Simulation summary

When Ir2CoAl3 (space group P4/mmm, No. 123) is calculated with LAK, the net magnetization is 0.08 Bohr magnetons per atom.
We ran PBEsol+D3(BJ) on tellurium tetrabromide (TeBr4) (space group I41/amd, No. 141) (remark: doubtful) and found that its hole eff. mass (directional harmonic avg.) is 2.531 m0.
When VPd4Au3 (space group Fmmm, No. 69) (-3% biaxial strain in the (001) plane) is calculated with DFT-PBEsol, the net magnetization is 0.00 Bohr magnetons per atom.
We ran PET-MAD-S 1.6 (machine-learned potential) on Cd4PbS5 (space group R3m, No. 160) and found that its volume per atom is 27.1 A^3/atom.
We ran MACE-MPA-0 (machine-learned potential) on Fe3Co4Mn3 (space group P3m1) and found that its incompressibility is 147 GPa.
We ran DFT-PBEsol on Y4AsP2Se (space group P2/m, No. 10) and found that its volume per atom is 22.7 A^3/atom.
We ran mBEEF on CaPb3 (space group Pm-3m, No. 221) (remark: doubtful) and found that its density of states within about 0.2 eV of the Fermi energy is 0.485 states/eV per atom and its ⟨vF⟩ is 4.915 10⁵ m/s.
When KAlSe2 (space group I4/mcm, No. 140) is calculated with PBEsol+D3(BJ), the c33 is 104.2 GPa, the c44 is 22.38 GPa, the Hill-averaged Poisson ratio is 0.220, the longitudinal wave speed cL in a polycrystal is 4.088 km/s, the transverse elastic wave velocity in the polycrystal is 2.450 km/s and the Debye temperature ΘD from the average sound velocity is 279.9 K.
When PtNi2Si (space group I-4m2) is calculated with DFT (LDA) (remark: doubtful: it includes the strain energy of another functional's geometry), the ΔHf is -0.48 eV per atom.
We ran DFT-PBEsol on Cs2CAs2 (space group I4/mmm, No. 139) and found that its hole eff. mass (directional harmonic avg.) is 1.048 m0 and its 50th-percentile optical transition energy is 2.756 eV.
When B2PN (space group Pm, No. 6) is calculated with B3PW91, the calculated band gap Eg is 2.70 eV.
When BaNbSb2O8 (space group P-3m1, No. 164) (on the lattice of BaNbP2O8) is calculated with DFT-r2SCAN, the calculated band gap Eg is 0.00 eV.